First-principles data

DFT-r2SCAN predicts that AuCu2La2 (space group C2/m) has an average Bader volume per La atom of 24.5 Å³, an average Bader volume per Cu atom of 21.5 Å³ and an average Bader volume per Au atom of 27.1 Å³.

DFT-r2SCAN predicts that Sc3Ge (space group P42/n) has an average Bader volume per Sc atom of 17.8 Å³ and an average Bader volume per Ge atom of 34.2 Å³.

DFT-r2SCAN gives Co2Ni2Pt5 (space group C2/m) an average Bader volume per Co atom of 9.9 Å³, an average Bader volume per Ni atom of 10.3 Å³ and an average Bader volume per Pt atom of 16.3 Å³.

r²SCAN+rVV10 predicts that C32H22As2N4O2 (space group P-1) has an average Bader volume per C atom of 11.2 Å³, an average Bader volume per H atom of 6.4 Å³, an average Bader volume per As atom of 10.1 Å³, an average Bader volume per O atom of 16.4 Å³ and an average Bader volume per N atom of 16.9 Å³.

r²SCAN+rVV10 gives SbCl3F2 (antimony trichloride difluoride) (space group I-4) an average Bader volume per Sb atom of 10.8 Å³, an average Bader volume per Cl atom of 32.5 Å³ and an average Bader volume per F atom of 15.2 Å³.

r²SCAN+rVV10 gives InSe2 (space group C2/m) an average Bader volume per In atom of 17.7 Å³ and an average Bader volume per Se atom of 30.3 Å³.

DFT-r2SCAN gives CuMgSi2As4 (space group I-4) an average Bader volume per Mg atom of 7.1 Å³, an average Bader volume per Cu atom of 16.0 Å³, an average Bader volume per Si atom of 14.2 Å³ and an average Bader volume per As atom of 30.9 Å³.

DFT-r2SCAN predicts that Cu4Rh3Zr2 (space group C2/m) has an average Bader volume per Zr atom of 12.4 Å³, an average Bader volume per Rh atom of 17.6 Å³ and an average Bader volume per Cu atom of 13.0 Å³.

r²SCAN+rVV10 predicts that C8H6N3NaO2 (space group C2/c) has an average Bader volume per Na atom of 8.9 Å³, an average Bader volume per C atom of 9.4 Å³, an average Bader volume per O atom of 17.5 Å³, an average Bader volume per N atom of 12.9 Å³ and an average Bader volume per H atom of 6.2 Å³.

r²SCAN+rVV10 predicts that PaGa2CsBr8 (space group P-1) has an average Bader volume per Cs atom of 40.0 Å³, an average Bader volume per Ga atom of 28.3 Å³, an average Bader volume per Pa atom of 18.9 Å³ and an average Bader volume per Br atom of 38.8 Å³.

DFT-r2SCAN gives NiCu (space group P63/mmc) an average Bader volume per Ni atom of 11.1 Å³ and an average Bader volume per Cu atom of 10.7 Å³.

DFT-r2SCAN gives Ga2Ta5Ge (space group I4/mcm) an average Bader volume per Ta atom of 16.4 Å³, an average Bader volume per Ga atom of 16.9 Å³ and an average Bader volume per Ge atom of 16.9 Å³.

DFT-r2SCAN gives InK3O3 (space group P-1) an average Bader volume per K atom of 21.0 Å³, an average Bader volume per In atom of 17.8 Å³ and an average Bader volume per O atom of 19.9 Å³.

r²SCAN+rVV10 gives CdMgBaCl6 (space group P-31c) an average Bader volume per Ba atom of 28.1 Å³, an average Bader volume per Mg atom of 5.5 Å³, an average Bader volume per Cd atom of 15.7 Å³ and an average Bader volume per Cl atom of 33.1 Å³.

DFT-r2SCAN predicts that Ga2Ru3Sc2 (space group C2/m) has an average Bader volume per Sc atom of 10.1 Å³, an average Bader volume per Ru atom of 20.4 Å³ and an average Bader volume per Ga atom of 14.0 Å³.

r²SCAN+U gives MoMgLa2O6 (space group P-1) an average Bader volume per La atom of 18.0 Å³, an average Bader volume per Mg atom of 4.4 Å³, an average Bader volume per Mo atom of 10.1 Å³ and an average Bader volume per O atom of 12.7 Å³.

DFT-r2SCAN gives In4IrCa (space group Pmma) an average Bader volume per Ca atom of 15.3 Å³, an average Bader volume per Ir atom of 24.9 Å³ and an average Bader volume per In atom of 24.7 Å³.

r²SCAN+U predicts that orthorhombic sodium manganese(III) oxide has an average Bader volume per Na atom of 7.6 Å³, an average Bader volume per Mn atom of 8.3 Å³ and an average Bader volume per O atom of 13.6 Å³.

DFT-r2SCAN predicts that Al7Cu5Eu (space group Imm2) has an average Bader volume per Eu atom of 18.1 Å³, an average Bader volume per Cu atom of 17.3 Å³ and an average Bader volume per Al atom of 12.6 Å³.

DFT-r2SCAN predicts that In3Ni8Ca (space group R3m) has an average Bader volume per Ca atom of 11.4 Å³, an average Bader volume per Ni atom of 13.2 Å³ and an average Bader volume per In atom of 16.7 Å³.

DFT-r2SCAN gives Gd2GeMoO8 (space group I-4) an average Bader volume per Gd atom of 13.7 Å³, an average Bader volume per Ge atom of 7.3 Å³, an average Bader volume per Mo atom of 9.4 Å³ and an average Bader volume per O atom of 13.0 Å³.

DFT-r2SCAN gives ZnRh2Ba3 (space group P21/c) an average Bader volume per Ba atom of 31.6 Å³, an average Bader volume per Rh atom of 32.4 Å³ and an average Bader volume per Zn atom of 28.2 Å³.

DFT-r2SCAN predicts that Sn7Al2Sr5 (space group C2/m) has an average Bader volume per Sr atom of 21.9 Å³, an average Bader volume per Al atom of 19.0 Å³ and an average Bader volume per Sn atom of 41.5 Å³.

r²SCAN+rVV10 gives PdSb3Se6 (space group P21/m) an average Bader volume per Pd atom of 16.4 Å³, an average Bader volume per Sb atom of 24.6 Å³ and an average Bader volume per Se atom of 29.5 Å³.

DFT-r2SCAN gives HfMo2 (space group Fd-3m) an average Bader volume per Hf atom of 15.0 Å³ and an average Bader volume per Mo atom of 19.4 Å³.

DFT-r2SCAN gives Zr5Sb3As (space group P63/mcm) an average Bader volume per Zr atom of 16.2 Å³, an average Bader volume per Sb atom of 29.6 Å³ and an average Bader volume per As atom of 21.9 Å³.

r²SCAN+rVV10 predicts that VHfAt6 (space group P-31m) has an average Bader volume per Hf atom of 15.0 Å³, an average Bader volume per V atom of 13.4 Å³ and an average Bader volume per At atom of 48.5 Å³.

DFT-r2SCAN predicts that Na5Eu4Si4O16F (space group I-4) has an average Bader volume per Na atom of 8.8 Å³, an average Bader volume per Eu atom of 14.4 Å³, an average Bader volume per Si atom of 2.8 Å³, an average Bader volume per O atom of 15.8 Å³ and an average Bader volume per F atom of 12.3 Å³.

DFT-r2SCAN gives LaMn3Si2 (space group C2/m) an average Bader volume per La atom of 22.5 Å³, an average Bader volume per Mn atom of 14.1 Å³ and an average Bader volume per Si atom of 21.7 Å³.

DFT-r2SCAN predicts that Ra2BiIrO6 (space group Fm-3m) has an average Bader volume per Ra atom of 25.7 Å³, an average Bader volume per Bi atom of 15.9 Å³, an average Bader volume per Ir atom of 11.3 Å³ and an average Bader volume per O atom of 13.2 Å³.

r²SCAN+rVV10 gives Ag3Sc3ZrTe8 (space group R-3m) an average Bader volume per Ag atom of 20.3 Å³, an average Bader volume per Sc atom of 11.9 Å³, an average Bader volume per Zr atom of 15.2 Å³ and an average Bader volume per Te atom of 38.3 Å³.

r²SCAN+rVV10 predicts that Hf2SbSe6 (space group C2/m) has an average Bader volume per Hf atom of 13.1 Å³, an average Bader volume per Sb atom of 19.3 Å³ and an average Bader volume per Se atom of 31.9 Å³.